Computed values

* ordered NbW₀.₂₅Mo₀.₇₅ [P4/mmm, #123], tantalum replacing molybdenum (site 1 of 2), 1 of 12 replaced: r²SCAN substitution energy 0.3 eV